1. Ru3Mg on amorphous ZrO2: DFT-r2SCAN (remark: a learned potential made the glass) separated-electrode WF 3.575 eV, work of adhesion W<sub>ad</sub> for rigid separation 2.692 J/m2
2. Ru3Nb on amorphous Al2O3: DFT-r2SCAN (remark: a learned potential made the glass) separated-electrode WF 4.256 eV, work of adhesion W<sub>ad</sub> for rigid separation 2.077 J/m2
3. film of crystalline MoOs on Al<sub>2</sub>O<sub>3</sub>, with 2 O/nm² at the interface: DFT-r2SCAN (remark: a learned potential made the glass) separated-electrode WF 4.829 eV, work of adhesion W<sub>ad</sub> for rigid separation 2.098 J/m2
4. film of crystalline TaWN<sub>2</sub> on HfSiO<sub>4</sub>, with 7 O/nm² at the interface: DFT-r2SCAN (remark: a learned potential made the glass) separated-electrode WF 6.140 eV
5. crystalline PtTc on amorphous ZrO2 with 2 O/nm² between them: DFT-r2SCAN (remark: a learned potential made the glass) separated-electrode WF 5.672 eV, work of adhesion W<sub>ad</sub> for rigid separation 2.455 J/m2
6. film of crystalline V<sub>3</sub>TiN<sub>4</sub> on HfO<sub>2</sub>, with 7 O/nm² at the interface: DFT-r2SCAN (remark: a learned potential made the glass) separated-electrode WF 5.677 eV
7. film of largely disordered NiTa on ZrO<sub>2</sub>, with 7 O/nm² at the interface: DFT-r2SCAN (remark: a learned potential made the glass) separated-electrode WF 4.800 eV
8. film of crystalline Rh<sub>3</sub>Al on ZrO<sub>2</sub>: DFT-r2SCAN (remark: a learned potential made the glass) separated-electrode WF 4.859 eV, work of adhesion W<sub>ad</sub> for rigid separation 1.781 J/m2
9. film of crystalline IrNb on HfSiO<sub>4</sub>, with 4.5 O/nm² at the interface: DFT-r2SCAN (remark: a learned potential made the glass) separated-electrode WF 5.017 eV, work of adhesion W<sub>ad</sub> for rigid separation 2.162 J/m2
10. film of crystalline W<sub>3</sub>TaC<sub>4</sub> on Al<sub>2</sub>O<sub>3</sub>, with 7 O/nm² at the interface: DFT-r2SCAN (remark: a learned potential made the glass) separated-electrode WF 5.425 eV
11. film of Os<sub>3</sub>Al on HfO<sub>2</sub>: DFT-r2SCAN (remark: a learned potential made the glass) separated-electrode WF 4.376 eV, work of adhesion W<sub>ad</sub> for rigid separation 2.634 J/m2
12. film of WY on HfO<sub>2</sub>: DFT-r2SCAN (remark: a learned potential made the glass) separated-electrode WF 2.971 eV, work of adhesion W<sub>ad</sub> for rigid separation 3.332 J/m2
13. film of crystalline AgW on Al<sub>2</sub>O<sub>3</sub>, with 4.5 O/nm² at the interface: DFT-r2SCAN (remark: a learned potential made the glass) separated-electrode WF 5.019 eV, work of adhesion W<sub>ad</sub> for rigid separation 2.048 J/m2
14. film of SnTi on HfO<sub>2</sub>: DFT-r2SCAN (remark: a learned potential made the glass) separated-electrode WF 3.781 eV, work of adhesion W<sub>ad</sub> for rigid separation 1.521 J/m2
15. largely disordered Al3Os on amorphous HfO2 with 2 O/nm² between them: DFT-r2SCAN (remark: a learned potential made the glass) separated-electrode WF 4.682 eV, work of adhesion W<sub>ad</sub> for rigid separation 3.486 J/m2
16. film of Ta<sub>3</sub>Sc on ZrO<sub>2</sub>: DFT-r2SCAN (remark: a learned potential made the glass) separated-electrode WF 3.325 eV, work of adhesion W<sub>ad</sub> for rigid separation 4.277 J/m2
17. largely disordered NbY on amorphous Al2O3 with 4.5 O/nm² between them: DFT-r2SCAN (remark: a learned potential made the glass) separated-electrode WF 3.090 eV
18. film of crystalline MoTiN<sub>2</sub> on HfSiO<sub>4</sub>, with 2 O/nm² at the interface: DFT-r2SCAN (remark: a learned potential made the glass) separated-electrode WF 4.474 eV, work of adhesion W<sub>ad</sub> for rigid separation 1.750 J/m2
19. film of largely disordered NiTa on HfO<sub>2</sub>, with 2 O/nm² at the interface: DFT-r2SCAN (remark: a learned potential made the glass) separated-electrode WF 4.247 eV, work of adhesion W<sub>ad</sub> for rigid separation 3.265 J/m2
20. film of Os<sub>3</sub>Ru on HfO<sub>2</sub>: DFT-r2SCAN (remark: a learned potential made the glass) separated-electrode WF 4.747 eV, work of adhesion W<sub>ad</sub> for rigid separation 2.103 J/m2
21. film of crystalline WZrN<sub>2</sub> on ZrO<sub>2</sub>: DFT-r2SCAN (remark: a learned potential made the glass) separated-electrode WF 3.784 eV, work of adhesion W<sub>ad</sub> for rigid separation 1.775 J/m2
22. crystalline Ti3ZrN4 on amorphous Al2O3 with 2 O/nm² between them: DFT-r2SCAN (remark: a learned potential made the glass) separated-electrode WF 4.208 eV, work of adhesion W<sub>ad</sub> for rigid separation 2.560 J/m2
23. film of crystalline Zr<sub>3</sub>HfC<sub>4</sub> on ZrO<sub>2</sub>, with 7 O/nm² at the interface: DFT-r2SCAN (remark: a learned potential made the glass) separated-electrode WF 4.979 eV
24. film of Ta<sub>3</sub>Pt on ZrO<sub>2</sub>: DFT-r2SCAN (remark: a learned potential made the glass) separated-electrode WF 4.091 eV, work of adhesion W<sub>ad</sub> for rigid separation 3.898 J/m2